First-principles data

When a substitutional C impurity at the O site in monoclinic HfO2 (charge +4, at a 3-fold site of O, C1 symmetry, atom: the defect's C, with 2 O and 2 Hf as neighbours) is calculated with r²SCAN, the on-site force constant along the stiffest axis (all other atoms fixed) is 51.6 eV/Å², the second-largest eigenvalue of the single-atom Hessian (all other atoms frozen) is 43.2 eV/Å² and the smallest eigenvalue of the on-site force-constant matrix with all other atoms held fixed is 11.9 eV/Å².
When a single gas-phase pair of neutral Te and Hg atoms (classical trajectories on the repulsive branch of the lowest potential curve found, at the stated c.m. energy) is calculated with scalar-relativistic LDA (remark: not checked against measurements), the MTCS at 100 eV is 5.79 Å², the MTCS at 300 eV is 3.88 Å², the MTCS at 1000 eV is 2.28 Å² and the MTCS at 3000 eV is 1.28 Å².
We ran PBEsol ΔSCF on r2SCAN+rVV10 geometries on a C atom (in C4F3; bonded to 2 C, and to Ru of the surface) of reacted hexafluorobutadiene (split into 3 × F (on Al and Ru) and C4F3 (on Al and Ru)) on pristine RuAl(110) (at a coverage of 1.00/nm²) (remark: its lab check passed, but had no case like this; other products may be lower) and found that its C 1s core-electron binding energy (CEBE) from EF on a scale anchored to one measured line is 284.44 eV.
When gaseous GeMe (name: methylgermanium) is calculated with ωB97M-V//ωB97X-D3(BJ), the Ge 4p character of the orbital vacated on vertical ionization is 94 % and the r_rms of the orbital vacated on vertical ionisation is 1.7 Å.
We ran transition-state theory on rev-vdW-DF2//r2SCAN+rVV10 on the reaction [C6H17N2Si]* + Ru(EtCp)2 → EtCp* + [C6H17N2Si]Ru(EtCp)* (Ru(EtCp)2 = bis(ethylcyclopentadienyl)ruthenium) at a full inhibitor layer of bis(dimethylamino)dimethylsilane (bound by SiMe2(NMe2)2 → SiC6H17N2* + ½ H2; 2.0 per nm²) on clean Mo(110) surface (1.54 nm² supercell, gas pressure 10 Pa) (remark: not checked against measurements; from a constrained structure, not a true saddle; with estimated vibrations) and found that its decadic logarithm of the rate coefficient in s⁻¹ for reaction out of the adsorbed state at 250 °C is -36.0.
We ran r2SCAN-D4//ωB97X-D3(BJ) on TeH(SH)(g) dissociating to TeH(g) and SH(g) (remark: not checked against measurements) and found that its bond dissociation energy (BDE) at 0 K is 2.09 eV.
When a vacancy of O next to a vacancy of O in α-Al2O3 (space group R-3c) (charge -1, spin 1/2, about Ci symmetry, nucleus: O with 4 Al at 1.85 to 2.01 Å, 3.2 Å from the atom with the most spin, mean of 2 alike) is calculated with PBEsol on HSE06 geometries, the ¹⁷O isotropic hyperfine coupling constant is -33.8 MHz, the oxygen-17 anisotropic hyperfine constant b, defined by A∥ = a + 2b is -2.89 MHz, the nuclear quadrupole coupling constant of ¹⁷O is 2.24 MHz and the Voronoi atomic spin population ρ is 0.027 electrons.
We ran transition-state theory on rev-vdW-DF2//r2SCAN+rVV10 (no better than guessing on published processes) on the initial uptake of MoCl5 after the inhibitor pyridine (100 Pa; a full layer wherever it stays) on bare TiN(100) vs. amorphous SiO2 (4.1 OH nm⁻²) (precursor partial pressure 10 Pa) (remark: this method missed its lab check on sticking probabilities; first steps on ideal surfaces, not a film's selectivity; one patch of a glass that a learned potential made; the slab has a lower form; this approach missed its lab check on selectivity; uptake on SiO2 may be too low; uptake on TiN(100) may be too high) and found that its log₁₀ of the uptake-rate ratio of TiN(100) to SiO2 at 250 °C is 2.0 and its log₁₀ of the uptake-rate ratio of TiN(100) to SiO2 at 550 °C is 2.8.
We ran r²SCAN on interstitial C in RuSi (space group Pm-3m, #221) (energetically preferred site, C with 2 Si and 4 Ru neighbors) and found that its QTAIM atomic charge q(C) is -1.96 e and its volume of the C atom's Bader basin is 9.7 Å3.
We ran rev-vdW-DF2 on C adsorbed on Al/Ni-terminated NiAl(110) (1.4 C/nm², most stable site) and found that its lowest of the three C normal-mode frequencies in a rigid host is 337 1/cm, its C local vibrational mode (LVM) frequency, middle of three, host frozen is 546 1/cm and its C vibrational frequency (highest of three modes, frozen lattice) is 766 1/cm.
We ran HSE06-D3(BJ)//r2SCAN+rVV10 on an inhibitor layer of 3-hexyne (bound by hexyne + H* → C6H11*) on a-Ta2O5 slab with 4.7 surface OH per nm² (cell footprint 1.27 nm²) (remark: r2SCAN+rVV10 missed its lab check on layers' densities and losses; one patch of a glass that a learned potential made; the slab has a lower form; this layer may not form) and found that its mean reaction energy of the molecules added between 0 and 0.8 per nm² is -2.18 eV, its mean reaction energy of the molecules added between 0.8 and 1.6 per nm² is -2.02 eV, its mean reaction energy of the molecules added between 1.6 and 2.4 per nm² is -1.83 eV, its mean reaction energy of the molecules added between 2.4 and 3.1 per nm² is -1.93 eV and its mean reaction energy of the molecules added between 3.1 and 3.9 per nm² is -1.28 eV.
When the reaction O-H* + CoCp2 → O-Co(C5H5)* + CpH (first ligand exchange) on low-cristobalite SiO2(101) with 4.9 single silanol groups per square nanometre (cell cross-section 1.63 nm² parallel to the surface) is calculated with rev-vdW-DF2//r2SCAN+rVV10 (remark: r2SCAN+rVV10 missed its lab check on barriers; a higher saddle may lie on the way; a spin crossing wasn't calculated), the Ea from the adsorbed state is 1.21 eV, the transition state energy with respect to the isolated reactants is 0.58 eV and the energy barrier of the reverse surface reaction, from adsorbed products is 0.76 eV.
We ran scalar-relativistic MP2 on a single gas-phase pair of neutral F and Lu atoms (lowest-energy electronic solution found, vs. two non-interacting atoms) (remark: not checked against measurements) and found that its E_int at R = 0.5 Å is 924.0 eV, its E_int at R = 0.6 Å is 500.6 eV, its E_int at R = 0.7 Å is 275.5 eV, its E_int at R = 0.8 Å is 155.1 eV, its E_int at R = 0.9 Å is 89.45 eV and its E_int at R = 1 Å is 52.31 eV.
When P-doped Si3Ge (P-4m2, 0.694% of Si sites substituted, 2.5×10²⁰ cm⁻³) (ordered alloy, periodic array of neutral dopants, site beside 4 Si, at the undoped r2SCAN lattice, site symmetry -42m, no spin-orbit coupling) is calculated with r²SCAN (remark: the same calculation in HSE06 missed its lab check; another form is close in energy, and other methods may prefer it; the sampled k-points may miss some valleys), the Fermi energy EF above the valence-band maximum (VBM) is 0.803 eV, the m*e,opt is 0.434 m0 and the unscreened plasma frequency is 0.893 eV.
When W(NtBu)2(NMe2)2 adsorbed on Si(100)-(2×1), with one OH and one H on each dimer, and every OH on the same side of the row (molecular adsorption, coverage 0.42 nm⁻²) is calculated with r2SCAN+rVV10 (remark: not checked against measurements), the Ead (negative values indicate attraction to the surface) is -0.94 eV.
We ran HSE06 on LuPtAl (space group Pnma, #62) (after r2SCAN structural relaxation, unit cell with b < a < c) and found that its vF (Fermi-surface average) is 6.80 ×10⁵ m/s.
We ran r2SCAN+rVV10 on one He atom in glassy Ga2O3 (most favorable site in one cell, center to nearest glass atom 2.43 Å before insertion, shortest contact after insertion 2.50 Å for He–O, no thermal motion) (remark: a learned potential made the glass) and found that its highest harmonic frequency of the guest (host atoms fixed) is 320 1/cm, its guest harm. vib. freq. (2nd highest, glass fixed) is 230 1/cm and its 3rd highest harmonic frequency from the guest-only partial Hessian is 190 1/cm.
When the conversion of an adsorbed C6 ring into an adsorbed C6 chain on Ir(211) (chain-C6: a chain of bare carbon atoms, ring-C6: a ring of bare carbon atoms) is calculated with harmonic transition-state theory on RPBE//rev-vdW-DF2, the log10 of the forward rate constant in s⁻¹ at 200 °C is 5.5, the log10 of the forward rate constant in s⁻¹ at 300 °C is 6.9, the log10 of the forward rate constant in s⁻¹ at 400 °C is 7.8 and the 300 °C reverse rate constant, log10(k/s⁻¹) is -4.3.
When the band of the symmetric N-C stretch of CH3 bonded to N (mixed with the rock of CH3 bonded to N; one mode per cell) at the reacting site after the step N-H* + SiMe3(NMe2) → N-SiMe2(NMe2)* + CH4 on β-Si3N4(0001) with surface densities of 6.0 nm⁻² for NH2 and 6.0 nm⁻² for NH (cell covering 1.5 square nanometres) is calculated with rev-vdW-DF2 (remark: the product may have lower forms), the average length of the stretching bonds is 1.457 Å.
When Ga-doped wurtzite Al0.83Sc0.17N with Ga on 16.7% of cation sites (fully relaxed, single Al32Sc8Ga8N48 SQS) is calculated with LDA (remark: the same calculation in HSE06 missed its lab check), the theoretical bandgap (counting any defect levels) is 3.73 eV.
We ran DD-RSH-CAM on a substitutional Ir impurity at the Zn site in wurtzite ZnO and found that its nearest-neighbour Ir–O distance, charge state +3 is 1.82 Å, its Δr(Ir) from the lattice site, q = +3 is 0.30 Å, its nearest-neighbour Ir–O distance, charge state +2 is 1.90 Å, its Δr(Ir) from the lattice site, q = +2 is 0.34 Å, its nearest-neighbour Ir–O distance, charge state +1 is 1.97 Å and its Δr(Ir) from the lattice site, q = +1 is 0.35 Å.
We ran PBEsol on an isolated Cu adatom on 2 ML of pseudomorphic Au on Ru(0001) (remark: not checked against measurements; the added element's arrangement is assumed) and found that its ΔE_hop, easy direction is 0.076 eV.
When the aqueous Si(OSiH3)F2-OSiH3 + HCl reaction (Si–O cleavage, SiO2 cluster model) (explicit solvation by 3 extra waters, 1 molar etchant in preassociated form, associative channel) is calculated with ωB97M-V/SMD//B3LYP-D4 (remark: this method missed its lab check), the electronic energy of the post-reaction complex with respect to the separated reactants is 3.6 kJ/mol.
We ran transition-state theory on rev-vdW-DF2//r2SCAN+rVV10 on HfCl4 adsorbed on a full inhibitor layer of benzaldehyde (bound by benzaldehyde → C7H5O* + ½ H2; 2.0 per nm²) on clean W(110) surface (1.48 nm² supercell, gas pressure 10 Pa) (remark: not checked against measurements; the inhibitors move aside, over an unknown barrier; with estimated vibrations) and found that its log10 of the equilibrium site occupancy (fraction of sites) by the intact molecule at 250 °C, neglecting reactions is -3.0.